Computed values

SiC in P6₃mc (wurtzite structure, in shear on (0001) along [2-1-10], other stresses relaxed) was studied in r²SCAN, where its bond distance r_Si–C (bond with the largest elongation, shear strain 0%) equals 1.882 Å, its bond distance r_Si–C (bond with the largest elongation, shear strain 1.4%) equals 1.886 Å, its bond distance r_Si–C (bond with the largest elongation, shear strain 3.5%) equals 1.893 Å, its bond distance r_Si–C (bond with the largest elongation, shear strain 7%) equals 1.904 Å, its bond distance r_Si–C (bond with the largest elongation, shear strain 10.5%) equals 1.916 Å and its bond distance r_Si–C (bond with the largest elongation, shear strain 14%) equals 1.929 Å.